dissociation of adsorbed NH$_{3}$ into adsorbed NH$_{2}$ and H on Mo(110) with 2.3 preadsorbed Cp ligands per nm², 1.75 nm² cell
functional: rev-vdW-DF2
N-H distance in the transition state (breaking bond): 1.32 Å
magnitude of the transition state's imaginary frequency (rigid slab): 1277 cm-1
net Bader charge on the adsorbate in the transition state: -0.33 e
zero-point correction to the forward barrier: -0.18 eV

surface dissociation step CHNH* + * → HCN* + H* on Al/Ni-terminated NiAl(110)
functional: rev-vdW-DF2
N-H distance in the transition state (breaking bond): 1.54 Å
magnitude of the transition state's imaginary frequency (rigid slab): 1132 cm-1
net Bader charge on the adsorbate in the transition state: -1.53 e
zero-point correction to the forward barrier: -0.21 eV

surface dissociation step CH$_{3}$C(NH)NH$_{2}$* + * → CH$_{3}$C(N)NH$_{2}$* + H* on Al/Co-terminated CoAl(110)
functional: rev-vdW-DF2
N-H distance in the transition state (breaking bond): 1.35 Å
magnitude of the transition state's imaginary frequency (rigid slab): 975 cm-1
net Bader charge on the adsorbate in the transition state: -1.04 e
zero-point correction to the forward barrier: -0.19 eV

surface reaction MoO$_{2}$(NH)(ads) → MoO(OH)N(ads) on Mo/N-terminated β-Mo$_{2}$N(001)
functional: rev-vdW-DF2
N-H distance in the transition state (breaking bond): 1.33 Å
H-O distance in the transition state (forming bond): 1.32 Å
magnitude of the transition state's imaginary frequency (rigid slab): 1693 cm-1
net Bader charge on the adsorbate in the transition state: -1.35 e
zero-point correction to the forward barrier: -0.12 eV

N$_{2}$H$_{4}$* dissociation to NH$_{2}$NH* + H* at the (10-11) surface of ruthenium
functional: rev-vdW-DF2
N-H distance in the transition state (breaking bond): 1.46 Å
magnitude of the transition state's imaginary frequency (rigid slab): 1242 cm-1
net Bader charge on the adsorbate in the transition state: -0.15 e
zero-point correction to the forward barrier: -0.22 eV

NH$_{2}$NH* dissociation to NHNH* + H* at the (111) surface of iridium
functional: rev-vdW-DF2
N-H distance in the transition state (breaking bond): 1.48 Å
magnitude of the transition state's imaginary frequency (rigid slab): 1281 cm-1
net Bader charge on the adsorbate in the transition state: -0.26 e
zero-point correction to the forward barrier: -0.24 eV

surface dissociation step HN(CH$_{3}$)$_{2}$* + * → N(CH$_{3}$)$_{2}$* + H* on Al/Ir-terminated IrAl(110)
functional: rev-vdW-DF2
N-H distance in the transition state (breaking bond): 1.63 Å
magnitude of the transition state's imaginary frequency (rigid slab): 546 cm-1
net Bader charge on the adsorbate in the transition state: -0.46 e
zero-point correction to the forward barrier: -0.25 eV

CNH* → CN* + H* on the Si-terminated (10-11) surface of hexagonal MoSi$_{2}$
functional: rev-vdW-DF2
N-H distance in the transition state (breaking bond): 1.52 Å
magnitude of the transition state's imaginary frequency (rigid slab): 1247 cm-1
net Bader charge on the adsorbate in the transition state: -2.38 e
zero-point correction to the forward barrier: -0.22 eV